Computed values

crystal	symmetry	case	functional	remark	result
Sb2SnSe5	P1	neutral Se vacancy (site 2 of 5), 32-atom cell, from the pure elements	rev-vdW-DF2	doubtful: it includes the strain energy of another functional's geometry	energy of formation 0.9 eV
TbIrSi3	I4mm	Bi substituting for Si (5-fold site), 1 in 15	PET-OMat-S (machine-learned potential)	-	substitution energy E_sub 2.0 eV
HfMgPd2	Cmmm	-	r2SCAN	-	bulk elastic modulus 105 GPa
FeNi5(010) surface	Cmmm	5.2 Å thick layer	HSEsol	-	largest local magnetic moment (spin contribution) 3.304 Bohr magnetons